First-principles data

r²SCAN on r²SCAN+rVV10 geometries predicts that an isolated slab with 8 metal-atom layers built from bulk P42/nmc HfO2 in the (100) orientation (indexed on a 3.6 × 3.6 × 5.2 Å cell, with 1 × (O replaced by 2 Cl) on each face per 37 Å² cell) (remark: not checked against measurements) has a parent-crystal ΔE vs. bulk monoclinic (P21/c) of 147.5 meV per cation.
r²SCAN on r²SCAN+rVV10 geometries gives an unsupported 5-cation-layer (111) slab cleaved from ferroelectric o-ZrO2 (Pca21) (polar axis c, with 1 × (O replaced by 2 F) on each face per 46 Å² cell) (remark: not checked against measurements) a parent-crystal ΔE vs. bulk monoclinic (P21/c) of 50.0 meV per cation.
HSE06 on r²SCAN+rVV10 geometries predicts that an unsupported 3-cation-layer (011) slab cleaved from ferroelectric o-Hf0.5Zr0.5O2 (Pca21) (polar axis c, Hf and Zr in alternate planes, bare, faces named by its polarization as cut) (remark: not checked against measurements) has a parent-crystal ΔE vs. bulk monoclinic (P21/c) of 66.5 meV per cation.